{"compound": "Ba3Zn6Si4TeO20", "space_group": "C2/m", "method": "r²SCAN", "C11 [GPa]": 148, "C12 [GPa]": 77.6, "C13 [GPa]": 76.1, "C22 [GPa]": 176, "C23 [GPa]": 93.5, "C33 [GPa]": 180}
{"compound": "Fe2InSnO6", "space_group": "P1", "method": "r2SCAN+U", "C45 [GPa]": -8.9, "C46 [GPa]": 6.9, "C56 [GPa]": -5.7}
{"compound": "Pt2Ag3Au", "space_group": "P-3m1", "method": "r²SCAN", "C11 [GPa]": 264, "C12 [GPa]": 124, "C13 [GPa]": 112, "C33 [GPa]": 238, "C44 [GPa]": 29.9, "C14 [GPa]": -13.5}
{"compound": "CaMg4Ag", "space_group": "Pmma", "method": "r²SCAN", "C44 [GPa]": 30.1, "C55 [GPa]": 21.3, "C66 [GPa]": 39.5}
{"compound": "Nb5Ni4P4", "space_group": "I4/m", "method": "r²SCAN", "C11 [GPa]": 365, "C12 [GPa]": 155, "C13 [GPa]": 157, "C33 [GPa]": 379, "C44 [GPa]": 133, "C66 [GPa]": 116}
{"compound": "Fe5CoGe6", "space_group": "P2/m", "method": "r²SCAN", "C11 [GPa]": 228, "C12 [GPa]": 58.8, "C13 [GPa]": 88.1, "C22 [GPa]": 248, "C23 [GPa]": 56.8, "C33 [GPa]": 234}
{"compound": "NaBC6H3F5", "space_group": "P21", "method": "r2SCAN+rVV10", "C44 [GPa]": 6.7, "C55 [GPa]": 9.8, "C66 [GPa]": 4.6, "C15 [GPa]": 7.8, "C25 [GPa]": 2.0, "C35 [GPa]": 6.7}
{"compound": "C16H8Cl2N6NiO4", "space_group": "P-1", "method": "r2SCAN+rVV10", "C44 [GPa]": 15.0, "C55 [GPa]": 10.9, "C66 [GPa]": 10.2, "C14 [GPa]": 3.3, "C15 [GPa]": -2.0, "C16 [GPa]": -1.7}
{"compound": "Co4PdGa5", "space_group": "P4/mmm", "method": "r²SCAN", "C11 [GPa]": 238, "C12 [GPa]": 143, "C13 [GPa]": 145, "C33 [GPa]": 263, "C44 [GPa]": 98.5, "C66 [GPa]": 106}
{"compound": "M'-type terbium tantalate", "method": "r²SCAN", "C44 [GPa]": 68.2, "C55 [GPa]": 77.2, "C66 [GPa]": 76.4, "C15 [GPa]": 19.9, "C25 [GPa]": -7.9, "C35 [GPa]": 12.6}
{"compound": "Ti7Bi", "space_group": "I4/mmm", "method": "r²SCAN", "C11 [GPa]": 133, "C12 [GPa]": 119, "C13 [GPa]": 74.5, "C33 [GPa]": 161, "C44 [GPa]": 63.9, "C66 [GPa]": 95.9}
{"compound": "G-phase Ta6Fe16Si7", "space_group": "Fm-3m", "method": "r²SCAN", "C11 [GPa]": 316, "C12 [GPa]": 131, "C44 [GPa]": 101}
{"compound": "Sr2RuRhGe2", "space_group": "P-4m2", "method": "r²SCAN", "C11 [GPa]": 150, "C12 [GPa]": 44.6, "C13 [GPa]": 28.7, "C33 [GPa]": 33.2, "C44 [GPa]": 29.6, "C66 [GPa]": 70.6}
{"compound": "V3Ni5", "space_group": "Cmmm", "method": "r²SCAN", "C44 [GPa]": 141, "C55 [GPa]": 136, "C66 [GPa]": 120}
{"compound": "SrAg6As2", "space_group": "P4/mmm", "method": "r²SCAN", "C11 [GPa]": 107, "C12 [GPa]": 41.4, "C13 [GPa]": 66.0, "C33 [GPa]": 104, "C44 [GPa]": 23.0, "C66 [GPa]": 24.4}
{"compound": "VNi6Sb", "space_group": "P4/mmm", "method": "r²SCAN", "C11 [GPa]": 300, "C12 [GPa]": 157, "C13 [GPa]": 166, "C33 [GPa]": 271, "C44 [GPa]": 90.5, "C66 [GPa]": 122}